Rb2Np2PuTe6 [C2/m] | r²SCAN+rVV10 | V/N 41.0 Å3/atom
NbPdPt2 [Pmmn] | r2SCAN | Im ε_inter at ħω = 0.5 eV 37 | Im ε_inter at ħω = 0.75 eV 25 | Im ε_inter at ħω = 1 eV 29 | Im ε_inter at ħω = 1.25 eV 32 | Im ε_inter at ħω = 1.5 eV 29 | Im ε_inter at ħω = 2 eV 30
Ni2CoGe [I4/mmm] | r2SCAN | number of electrons in occupied 3d states per Ni atom 8.9 | barycentre of the filled part of the Ni 3d band referenced to the Fermi energy -2.19 eV | number of electrons in occupied 3d states per Co atom 7.8 | barycentre of the filled part of the Co 3d band referenced to the Fermi energy -2.75 eV | number of electrons in occupied 4s states per Ge atom 1.5 | barycentre of the filled part of the Ge 4s band referenced to the Fermi energy -10.00 eV
LiMn4O8 [P212121] | r²SCAN+U shifted to the HSE06 gap | calculated absorption onset relative to the band gap 0.06 eV | direct optical absorption onset E_onset at 10 μm⁻¹ 2.85 eV | direct-transition absorption coefficient α(589 nm) 0.00 per μm | ideal solar cell efficiency for a 0.5 μm thick absorber with direct absorption only 9.5 %
VW6Mo [Cmmm] | r2SCAN | formation energy per atom -0.05 eV/atom
Co2(TeO3)Cl2 [P2_1/m] | r²SCAN+U+rVV10 | average Bader charge of Co 1.37 e | average Bader charge of Te 2.37 e | average Bader charge of Cl -0.68 e | average Bader charge of O -1.25 e
Cu(IO3)2 [P21] | r2SCAN | elastic stiffness constant C46 1.0 GPa
VFe3Rh4 [Pmma] | r2SCAN | net magnetic moment μ 1.42 Bohr magnetons per atom
Y3SnB [Pm-3m] | r2SCAN | plasma frequency 1.73 eV | vF,rms 3.31 ×10⁵ m/s | ρλ 60.0 ×10⁻¹⁶ Ω m²
KCu2MoCl8 [P-1] | r²SCAN+U+rVV10 shifted to the HSE06 gap | refractive index at 589 nm at 34° to the c axis 1.66 | refractive index at 589 nm for light polarized at 23° to a 1.78 | refractive index at 589 nm in a direction 27° from the b axis 2.00
Tl2NiPd3Se6 [P-3m1] | r²SCAN shifted to the HSE06 gap | calculated absorption onset relative to the band gap 0.02 eV | direct optical absorption onset E_onset at 10 μm⁻¹ 1.07 eV | direct-transition absorption coefficient α(589 nm) 56 per μm | ideal solar cell efficiency for a 0.5 μm thick absorber with direct absorption only 16.0 %
BaZn9Al4 [I4/mcm] | r2SCAN | V/N 17.0 Å3/atom
UReB4 [Cmmm] | r2SCAN | net magnetic moment μ 0.00 Bohr magnetons per atom
LiCaGa4 [P-6m2] | r2SCAN | Im ε_inter at ħω = 0.5 eV 14 | Im ε_inter at ħω = 0.75 eV 8.8 | Im ε_inter at ħω = 1 eV 16 | Im ε_inter at ħω = 1.25 eV 16 | Im ε_inter at ħω = 1.5 eV 19 | Im ε_inter at ħω = 2 eV 24
CaLa2MnO6 [R-3] | r²SCAN+U | formation energy per atom -3.19 eV/atom
Ba5RhSb2 [Pbam] | HSE06 | calculated band gap 0.00 eV
Rh3Zn2Ge2 [R-3m] | r2SCAN | Im ε_inter at ħω = 3 eV 11 | Im ε_inter at ħω = 5 eV 8.2
Y2RhIr [P4/mmm] | r2SCAN | volume-normalised absorption cross-section of a small spherical particle in water over 400–700 nm 25 μm²/μm³ | volume-normalised absorption cross-section of a small spherical particle in water over 700–1350 nm 4.6 μm²/μm³
ThTcI [R-3m] | r²SCAN+rVV10 | calculated band gap 0.00 eV
Bi2CdGeO6 [Pbcn] | r2SCAN | V/N 15.0 Å3/atom
Sc3Ni2Si2 [Pbcm] | r2SCAN | Sc 3d partial density of states at the Fermi level per eV per Sc atom 0.98 | Ni 3d partial density of states at the Fermi level per eV per Ni atom 0.54 | Si 3p partial density of states at the Fermi level per eV per Si atom 0.33
LaYS2 [R-3m] | r2SCAN | Im ε_inter at ħω = 3 eV 1.6 | Im ε_inter at ħω = 5 eV 4.0
RaCoTeO6 [C2] | r²SCAN+U | number of electrons in occupied 2p states per O atom 5.0 | DOS-weighted average of E − E_VBM over occupied O 2p states -2.34 eV
LiZnVO4 [Imma] | r²SCAN+SOC | r²SCAN bandgap including SOC 3.00 eV
SrNiSi2 [Cmcm] | r2SCAN | V/N 18.2 Å3/atom
Cs5Br4F [I4] | r²SCAN+rVV10 | number of electrons in occupied 5p states per Cs atom 6.0 | DOS-weighted average of E − E_VBM over occupied Cs 5p states -6.35 eV | number of electrons in occupied 4p states per Br atom 5.8 | DOS-weighted average of E − E_VBM over occupied Br 4p states -0.34 eV | number of electrons in occupied 2p states per F atom 5.9 | DOS-weighted average of E − E_VBM over occupied F 2p states -1.09 eV
AuScTe2 [P-42_1m] | r²SCAN+rVV10 | pressure coefficient of the band gap dE_g/dP -23.6 meV/GPa | calculated volume deformation potential of the band gap aV 1.36 eV | calculated rate of change of the minimum vertical gap with the natural logarithm of volume 1.33 eV | K 57.9 GPa
MnInAlF6 [P312] | r²SCAN+U | saturation magnetic polarisation Js 0.40 T
Cu6RhF12 [R-3] | HSE06 | highest Cu on-site moment magnitude within atom-centered spheres 0.44 μ_B
NbW2Cr [F-43m] | r2SCAN | D(EF) 0.53 per eV per atom
Rb6H4S [Cmcm] | HSE06 | calculated band gap 3.41 eV
neodymium cuprate [Cmce] | HSE06 (remark: 4f levels left out) | calculated band gap 3.32 eV